Computed values

[rev-vdW-DF2] W3MoS2Te6 (Pm, #6): electronic density of states near the Fermi level (within about 0.4 eV) = 0.312 states/eV per atom
[AM05] lithium vanadium oxide LiVO2 (R-3m, #166), (11-20) face, t_film = 8.3 Å: surface energy = 1.23 J m⁻²
[RPBE] Cu-In compound CuIn2 (C2/m, #12), (010) face, t_film = 3.5 Å: WF = 3.68 eV
[PBE] Nb-Mn compound NbMn (R-3m, #166): lattice parameter along the a axis = 2.981 Å, c lattice constant = 11.63 Å, calculated density = 8.230 g/cc, avg. NN distance rNN = 2.592 Å, shortest interatomic distance d_min = 2.592 Å